First-principles data

## Heusler Co<sub>2</sub>MnSi (space group Fm-3m)
DFT-r2SCAN results
highest magnetic moment on any atom: 3.08 Bohr magnetons
magnetic polarization J: 1.34 T
absolute DOS spin polarization at E<sub>F</sub>: 100 %
E(lowest non-FM order) − E(FM): 182 meV per magnetic atom
experimental value: ordered moment = 3.6 μB (L21, for Mn), saturation magnetisation = 1.27 T (full Heusler)

## SrPd<sub>2</sub>As<sub>2</sub> (space group P4/nmm), H interstitial defect (H<sub>i</sub>)
DFT-r2SCAN results
binding energy of a single interstitial H atom: -0.46 eV
V(host + one H atom) − V(host): 7.8 Å³
change in the cell's net magnetic moment due to a single hydrogen interstitial: 0.00 Bohr magnetons

## Sr<sub>15</sub>Ta<sub>8</sub>MoO<sub>24</sub>N<sub>8</sub> (space group P1)
DFT-r2SCAN results
remark: the magnetic order is undecided
highest magnetic moment on any atom: 1.94 Bohr magnetons
magnetic polarization J: 0.06 T
E(lowest non-FM order) − E(FM): 0.0 meV per magnetic atom

## Na<sub>2</sub>ZnSiO<sub>4</sub> (sodium zinc orthosilicate) (space group Pc), (110)-oriented surface
DFT-r2SCAN results
remark: may be polar
surface energy: 0.8 J m⁻²

## RhAsSe (space group Pca2<sub>1</sub>)
r2SCAN+rVV10 results
magnetic moment per atom: 0.0 μ_B/atom

## Mn<sub>6</sub>Ti<sub>8</sub>O<sub>25</sub> (space group Pm-3m), (100)-oriented surface
r2SCAN+rVV10 results
surface energy: 1.2 J m⁻²

## Ru2SnTe (space group Pmn21)
r2SCAN+rVV10 results
remark: the magnetic order is undecided
magnetic moment per atom: 0.0 μ_B/atom

## Nb<sub>5</sub>GaGe<sub>3</sub> (space group P6<sub>3</sub>/mcm), (11-22)-oriented surface
DFT-r2SCAN results
work function Φ: 4.3 eV

## Tl<sub>3</sub>PO<sub>4</sub> (thallous phosphate) (space group P6<sub>3</sub>)
r2SCAN+rVV10 results
magnetic moment per atom: 0.0 μ_B/atom

## TaBO4 (space group I41/a)
DFT-r2SCAN results
calculated density: 8.71 g/cm³
energy above the convex hull of competing phases: 208 meV atom⁻¹
E<sub>coh</sub> per atom: 6.93 eV atom⁻¹
experimental value: TaBO4 (behierite, I41/amd): density = 7.86 g/cm³

## Ni(HNO<sub>3</sub>)(NO<sub>3</sub>)<sub>2</sub> (space group Pc), scheme: MBD-FI, parts: layers
HSE06 without dispersion (on r2SCAN+U+rVV10's structures) results
E<sub>exf</sub> (HSE06, no dispersion): -3.0 meV/Å²

## BaHf<sub>2</sub>N<sub>3</sub> (space group Cmcm)
DFT-r2SCAN results
magnetic moment per atom: 0.0 μ_B/atom

## NaCrAs (space group P4/nmm)
r2SCAN+rVV10 results
calculated density: 4.30 g/cm³
energy above the convex hull of competing phases: -3 meV atom⁻¹
E<sub>coh</sub> per atom: 3.07 eV atom⁻¹
D(E<sub>F</sub>): 0.50 per eV per atom

## ScTa<sub>2</sub>C<sub>3</sub> (space group Immm)
DFT-r2SCAN results
magnetic moment per atom: 0.0 μ_B/atom

## CdAl2SnAs4 (space group I-4)
DFT-r2SCAN results
shear modulus: 35 GPa
tensile modulus: 89 GPa

## Co<sub>4</sub>IrPt<sub>4</sub> (space group Cmmm)
DFT-r2SCAN results
theoretical energy gap: 0.0 eV